Simulation summary

According to SevenNet-0 (machine-learned potential), Li2NbAsO6 [R3] has a Voigt–Reuss–Hill shear modulus of 25.88 GPa, a Young's modulus E in the Hill approximation of 69.33 GPa, an elastic tensor component C11 of 193.0 GPa, an elastic tensor component C12 of 92.25 GPa, an elastic tensor component C13 of 14.76 GPa and an elastic tensor component C33 of 93.69 GPa.
At the MACE-MPA-0 (machine-learned potential) level, Ta2Ru2RhCo3 [C2/m] shows a Voigt–Reuss–Hill shear modulus of 111.0 GPa and a Young's modulus E in the Hill approximation of 290.5 GPa.
Experimentally, Ag (Fm-3m) has a shear modulus of 30.3 GPa (293 K, isotropic aggregate), a Young's modulus of 76 GPa (fcc, 293 K), a C11 of 122.2 GPa (fcc, single crystal, 298 K, adiabatic), a C12 of 93.4 GPa (single crystal, 293 K) and a C44 of 45.4 GPa (fcc, single crystal, 298 K, adiabatic). According to EAM (force field), metallic silver (Ag) has a Voigt–Reuss–Hill shear modulus of 29.87 GPa, a Young's modulus E in the Hill approximation of 81.79 GPa, an elastic tensor component C11 of 124.8 GPa, an elastic tensor component C12 of 93.83 GPa and an elastic tensor component C44 of 46.29 GPa.
According to PET-OMAD-S (machine-learned potential), ordered Mg0.5Hg0.5Se0.25Te0.75 [Fmm2] has a Voigt–Reuss–Hill shear modulus of 10.70 GPa, a Young's modulus E in the Hill approximation of 29.41 GPa, a Poisson's ratio (Hill) of 0.374, a vL (polycrystal) of 3.011 km/s, a polycrystalline shear wave velocity of 1.350 km/s and a Debye temperature from elastic wave velocities of 142.5 K.
At the PET-OMat-S (machine-learned potential) level, Sn3Si5 [Cmm2] shows a Voigt–Reuss–Hill shear modulus of 35.97 GPa, a Young's modulus E in the Hill approximation of 89.99 GPa, a Poisson's ratio (Hill) of 0.251, a Vickers hardness (empirical model) of 5.431 GPa, a vL (polycrystal) of 5.190 km/s and a polycrystalline shear wave velocity of 2.993 km/s.
At the PET-MAD-S 1.6 (machine-learned potential) level, ordered AlAs0.5Sb0.5 [R3m] shows a Voigt–Reuss–Hill shear modulus of 31.90 GPa, a Young's modulus E in the Hill approximation of 80.77 GPa, an elastic tensor component C11 of 103.2 GPa, an elastic tensor component C12 of 35.41 GPa, an elastic tensor component C13 of 30.76 GPa and an elastic tensor component C33 of 118.0 GPa.
According to PET-MAD-S 1.6+D3(BJ) (machine-learned potential), Ba2PbSnF8 [P4mm] has a Voigt–Reuss–Hill shear modulus of 20.31 GPa, a Young's modulus E in the Hill approximation of 52.09 GPa, an elastic tensor component C11 of 108.2 GPa, an elastic tensor component C12 of -0.65 GPa, an elastic tensor component C13 of 29.92 GPa and an elastic tensor component C33 of 41.98 GPa.
At the GGA-PBE level, AlBN2 [P3m1] shows a Voigt–Reuss–Hill shear modulus of 142.8 GPa, a Young's modulus E in the Hill approximation of 358.5 GPa, an elastic tensor component C11 of 426.3 GPa, an elastic tensor component C12 of 167.8 GPa and an elastic tensor component C13 of 92.23 GPa.
At the EAM (force field) level, FeNi2 [I4/mmm] shows a Voigt–Reuss–Hill shear modulus of 64.88 GPa, a Young's modulus E in the Hill approximation of 170.6 GPa, an elastic tensor component C11 of 273.9 GPa, an elastic tensor component C12 of 51.71 GPa, an elastic tensor component C13 of 136.8 GPa and an elastic tensor component C33 of 181.3 GPa.
According to MACE-MPA-0 (machine-learned potential), CoNi2Cu4 [Imm2] has a Voigt–Reuss–Hill shear modulus of 65.85 GPa, a Young's modulus E in the Hill approximation of 172.9 GPa, a Poisson's ratio (Hill) of 0.313, a vL (polycrystal) of 5.217 km/s, a polycrystalline shear wave velocity of 2.723 km/s and a Debye temperature from elastic wave velocities of 401.9 K.
At the GGA-PBEsol level, Ga2AlAsSb2 [P3m1] shows a Voigt–Reuss–Hill shear modulus of 33.53 GPa, a Young's modulus E in the Hill approximation of 84.22 GPa, an elastic tensor component C11 of 108.4 GPa, an elastic tensor component C12 of 35.50 GPa and an elastic tensor component C13 of 28.74 GPa.
According to GGA-PBE, CaTa2O6 [Fm-3m] has a Voigt–Reuss–Hill shear modulus of 108.0 GPa, a Young's modulus E in the Hill approximation of 275.1 GPa, an elastic tensor component C11 of 460.5 GPa, an elastic tensor component C12 of 73.49 GPa and an elastic tensor component C44 of 71.55 GPa.